tetragonal RbMnSb (P4/nmm) | r2SCAN+rVV10 | root-mean-square displacement of Rb along one axis at 0 K: 0.052 Å | root-mean-square displacement of Mn along one axis at 0 K: 0.050 Å | root-mean-square displacement of Sb along one axis at 0 K: 0.041 Å
rhombohedral Sr<sub>3</sub>NiIrO<sub>6</sub> (R-3c) | r2SCAN+U | root-mean-square displacement of Sr along one axis at 0 K: 0.039 Å | root-mean-square displacement of Ni along one axis at 0 K: 0.047 Å | root-mean-square displacement of Ir along one axis at 0 K: 0.026 Å | root-mean-square displacement of O along one axis at 0 K: 0.058 Å
Ba2Ge2Se5 (Pnma) | r2SCAN+rVV10 | root-mean-square displacement of Ba along one axis at 0 K: 0.042 Å | root-mean-square displacement of Ge along one axis at 0 K: 0.047 Å | root-mean-square displacement of Se along one axis at 0 K: 0.047 Å
eta-Ti<sub>3</sub>Zn<sub>3</sub>O | r2SCAN meta-GGA | root-mean-square displacement of Ti along one axis at 0 K: 0.042 Å | root-mean-square displacement of Zn along one axis at 0 K: 0.041 Å | root-mean-square displacement of O along one axis at 0 K: 0.052 Å
tetragonal ThNI (P4/nmm) | r2SCAN+rVV10 | root-mean-square displacement of Th along one axis at 0 K: 0.028 Å | root-mean-square displacement of N along one axis at 0 K: 0.054 Å | root-mean-square displacement of I along one axis at 0 K: 0.043 Å
cubic La<sub>3</sub>In<sub>5</sub>O<sub>12</sub> (Ia-3d) | r2SCAN meta-GGA | root-mean-square displacement of La along one axis at 0 K: 0.033 Å | root-mean-square displacement of In along one axis at 0 K: 0.034 Å | root-mean-square displacement of O along one axis at 0 K: 0.058 Å
tetragonal B<sub>2</sub>AsP (P-4m2) | r2SCAN meta-GGA | root-mean-square displacement of B along one axis at 0 K: 0.052 Å | root-mean-square displacement of As along one axis at 0 K: 0.033 Å | root-mean-square displacement of P along one axis at 0 K: 0.040 Å
tetragonal Rb<sub>2</sub>CaH<sub>4</sub> (I4/mmm) | r2SCAN meta-GGA | root-mean-square displacement of Rb along one axis at 0 K: 0.057 Å | root-mean-square displacement of Ca along one axis at 0 K: 0.055 Å | root-mean-square displacement of H along one axis at 0 K: 0.175 Å
tetragonal BaLaCuO<sub>2</sub>(BO<sub>3</sub>) (P4bm) | r2SCAN meta-GGA | root-mean-square displacement of Ba along one axis at 0 K: 0.037 Å | root-mean-square displacement of La along one axis at 0 K: 0.032 Å | root-mean-square displacement of Cu along one axis at 0 K: 0.039 Å | root-mean-square displacement of B along one axis at 0 K: 0.053 Å | root-mean-square displacement of O along one axis at 0 K: 0.062 Å
monoclinic ZnMnF<sub>4</sub> (P2<sub>1</sub>/c) | r2SCAN+U | root-mean-square displacement of Zn along one axis at 0 K: 0.043 Å | root-mean-square displacement of Mn along one axis at 0 K: 0.045 Å | root-mean-square displacement of F along one axis at 0 K: 0.065 Å
monoclinic SiSe<sub>2</sub> (P2<sub>1</sub>/c) | r2SCAN+rVV10 | root-mean-square displacement of Si along one axis at 0 K: 0.052 Å | root-mean-square displacement of Se along one axis at 0 K: 0.050 Å
tetragonal BaGa<sub>4</sub> (I4/mmm) | r2SCAN meta-GGA | root-mean-square displacement of Ba along one axis at 0 K: 0.039 Å | root-mean-square displacement of Ga along one axis at 0 K: 0.047 Å
hexagonal BaGaAsO (P6<sub>3</sub>mc) | r2SCAN meta-GGA | root-mean-square displacement of Ba along one axis at 0 K: 0.039 Å | root-mean-square displacement of Ga along one axis at 0 K: 0.043 Å | root-mean-square displacement of As along one axis at 0 K: 0.042 Å | root-mean-square displacement of O along one axis at 0 K: 0.060 Å
hexagonal VWSe<sub>2</sub>S<sub>2</sub> (P-6m2) | r2SCAN+rVV10 | root-mean-square displacement of V along one axis at 0 K: 0.040 Å | root-mean-square displacement of W along one axis at 0 K: 0.027 Å | root-mean-square displacement of Se along one axis at 0 K: 0.039 Å | root-mean-square displacement of S along one axis at 0 K: 0.044 Å
hydroxylborite (Mg<sub>3</sub>(BO<sub>3</sub>)(OH)<sub>3</sub>) | r2SCAN meta-GGA | root-mean-square displacement of Mg along one axis at 0 K: 0.050 Å | root-mean-square displacement of H along one axis at 0 K: 0.147 Å | root-mean-square displacement of B along one axis at 0 K: 0.050 Å | root-mean-square displacement of O along one axis at 0 K: 0.056 Å
monoclinic InWO<sub>2</sub> (C2/m) | r2SCAN+U | root-mean-square displacement of In along one axis at 0 K: 0.044 Å | root-mean-square displacement of W along one axis at 0 K: 0.030 Å | root-mean-square displacement of O along one axis at 0 K: 0.055 Å
BaSr3O4 (Cmmm) | r2SCAN meta-GGA | root-mean-square displacement of Ba along one axis at 0 K: 0.036 Å | root-mean-square displacement of Sr along one axis at 0 K: 0.040 Å | root-mean-square displacement of O along one axis at 0 K: 0.065 Å
hexagonal LaCl<sub>3</sub> | r2SCAN+rVV10 | root-mean-square displacement of La along one axis at 0 K: 0.037 Å | root-mean-square displacement of Cl along one axis at 0 K: 0.056 Å
Sc2Se3 (Fddd) | r2SCAN meta-GGA | root-mean-square displacement of Sc along one axis at 0 K: 0.048 Å | root-mean-square displacement of Se along one axis at 0 K: 0.042 Å
tetragonal LaCo<sub>2</sub>As<sub>2</sub> (I4/mmm) | r2SCAN meta-GGA | root-mean-square displacement of La along one axis at 0 K: 0.035 Å | root-mean-square displacement of Co along one axis at 0 K: 0.043 Å | root-mean-square displacement of As along one axis at 0 K: 0.039 Å
hexagonal BaGeSi<sub>3</sub>O<sub>9</sub> (P-6c2) | r2SCAN meta-GGA | root-mean-square displacement of Ba along one axis at 0 K: 0.040 Å | root-mean-square displacement of Ge along one axis at 0 K: 0.033 Å | root-mean-square displacement of Si along one axis at 0 K: 0.039 Å | root-mean-square displacement of O along one axis at 0 K: 0.056 Å
monoclinic PbGe(PO<sub>4</sub>)<sub>2</sub> (C2/c) | r2SCAN meta-GGA | root-mean-square displacement of Pb along one axis at 0 K: 0.038 Å | root-mean-square displacement of Ge along one axis at 0 K: 0.034 Å | root-mean-square displacement of P along one axis at 0 K: 0.039 Å | root-mean-square displacement of O along one axis at 0 K: 0.057 Å
rhombohedral YMg<sub>2</sub>Ni<sub>9</sub> (R-3m) | r2SCAN meta-GGA | root-mean-square displacement of Y along one axis at 0 K: 0.039 Å | root-mean-square displacement of Mg along one axis at 0 K: 0.056 Å | root-mean-square displacement of Ni along one axis at 0 K: 0.041 Å
orthorhombic BaGeO<sub>3</sub> | r2SCAN meta-GGA | root-mean-square displacement of Ba along one axis at 0 K: 0.040 Å | root-mean-square displacement of Ge along one axis at 0 K: 0.038 Å | root-mean-square displacement of O along one axis at 0 K: 0.064 Å
orthorhombic K<sub>2</sub>ZrO<sub>3</sub> (Pnma) | r2SCAN meta-GGA | root-mean-square displacement of K along one axis at 0 K: 0.062 Å | root-mean-square displacement of Zr along one axis at 0 K: 0.036 Å | root-mean-square displacement of O along one axis at 0 K: 0.066 Å
B27 FeB | r2SCAN meta-GGA | root-mean-square displacement of Fe along one axis at 0 K: 0.037 Å | root-mean-square displacement of B along one axis at 0 K: 0.054 Å